Computed values

compound	space group	system	theory	remark	result
La6SnP2Se3	P-1	neutral Se interstitial, 36-atom cell, from the pure elements	r²SCAN+SOC	doubtful: it includes the strain energy of another functional's geometry	formation energy -0.02 eV
Au₂Ba₈P(100) slab	C2/m	13.2 Å thick film	hybrid DFT (HSE06)	-	work function 2.42 eV
In₂RbCsO₂(010) slab	Cm	3.6 Å thick film	TASK	doubtful: the cells may differ in a second way, such as a distortion that only some of them made, so their differences needn't come from the stated change	ionization energy 3.09 eV
Nb2Mo2S3Se5	Cm	sheet, 2 layers	r²SCAN+rVV10	doubtful	ionization energy 5.85 eV